{"compound": "GaIn3PSb3", "space_group": "Pm", "method": "DFT (r2SCAN)", "formation energy per atom [eV per atom]": -0.22}
{"compound": "BaLu2Se6Sr", "space_group": "Cm", "method": "DFT (r2SCAN)", "formation energy per atom [eV per atom]": -1.92}
{"compound": "CaNi2Si", "space_group": "R-3m", "method": "MS1", "formation energy per atom [eV per atom]": -0.43}
{"compound": "Al2As3Ga5P4", "space_group": "R3m", "method": "DFT (r2SCAN)", "formation energy per atom [eV per atom]": -0.54}
{"compound": "Cu2TiZn", "space_group": "Fm-3m", "method": "DFT (r2SCAN)", "formation energy per atom [eV per atom]": -0.19}
{"compound": "AlGeTe3", "space_group": "P-31m", "method": "SCAN", "remark": "doubtful: it includes the strain energy of another functional's geometry", "formation energy per atom [eV per atom]": -0.27}
{"compound": "Ga3InS2SeTe", "space_group": "Cm", "method": "rVV10", "formation energy per atom [eV per atom]": -0.53}
{"compound": "RbMgTeI", "space_group": "P3m1", "method": "PET-OMAD-S (machine-learned potential)", "formation energy per atom [eV per atom]": -1.14}
{"compound": "Mg5Se2STe2", "space_group": "Cm", "method": "revTPSS", "remark": "doubtful: it includes the strain energy of another functional's geometry", "formation energy per atom [eV per atom]": -1.16}
{"compound": "CuNi4W", "space_group": "F-43m", "method": "TM", "formation energy per atom [eV per atom]": 0.07}
{"compound": "C4Si3Ti", "space_group": "P-4m2", "method": "DFT (PBEsol)", "formation energy per atom [eV per atom]": -0.15}
{"compound": "CuGaSr", "space_group": "P6_3/mmc", "method": "DFT (r2SCAN)", "formation energy per atom [eV per atom]": -0.28}
{"compound": "LiNaS", "space_group": "P4_2/mmc", "method": "TPSS", "formation energy per atom [eV per atom]": -1.18}
{"compound": "Ag4AlTa", "space_group": "F-43m", "method": "DFT (PBEsol)", "formation energy per atom [eV per atom]": 0.48}
{"compound": "Cu2ZnZr", "space_group": "Fm-3m", "method": "hybrid DFT (HSE06)", "formation energy per atom [eV per atom]": -0.24}
{"compound": "Br4Cs2InTl", "space_group": "P2/m", "method": "MACE-MPA-0 (machine-learned potential)", "formation energy per atom [eV per atom]": -1.40}